Simulation summary

At the PBEsol level, GaBAsN (#8) shows a transverse speed of sound in a polycrystal of 4.103 km/s and an elastic Debye temperature of 583.1 K. At the SevenNet-l3i5 (machine-learned potential) level, Sc2AlIn2GaN6 (#5) shows a transverse speed of sound in a polycrystal of 3.633 km/s and an elastic Debye temperature of 535.8 K. According to PBEsol, Ta2N2SeS (P4mm) has a transverse speed of sound in a polycrystal of 2.434 km/s and an elastic Debye temperature of 346.1 K. At the MACE-MPA-0 (machine-learned potential) level, Sn3Pb5S2Se2Te4 (#1) shows a transverse speed of sound in a polycrystal of 1.473 km/s and an elastic Debye temperature of 155.1 K.